Formula  Symmetry  Theory  Remark  La₂GaSi₃–La₂GaGe₃ mixing energy (Imm2 endmembers as reference) [meV per atom]
Ga₂La₄SiGe₅  C2, #5  hybrid DFT (HSE06)  doubtful: the cell and its end members may not have kept one structure  -0.616